Computed values

Crystal; Symmetry; System; Theory; Remark; Result
tetragonal CuAl2; I4/mcm; vacancy-mediated K diffusion, occupying the Al lattice site, associated with a missing Al atom; RPBE on r2SCAN geometries; "not checked against measurements; activation energies built on it missed their lab check"; "diffusion barrier along [001] 1.81 eV; E_m (3D), upper bound 1.83 eV; peak energy of the highest impurity–vacancy exchange step, measured from the most strongly bound impurity–vacancy pair 1.63 eV"
diffusion of the interstitial F along the (113) twin boundary in C54 TiSi2; -; with a the shortest axis and c the longest; DFT-PBEsol; "not checked against measurements; some host atoms leave their sites in the lowest form"; "diffusion barrier along [1-10] 1.46 eV; in-plane migration barrier perpendicular to [1-10] 1.46 eV; lowest-direction migration energy relative to bulk 1.17 eV; migration barrier in the easiest direction minus the bulk's, plus the segregation energy -1.14 eV"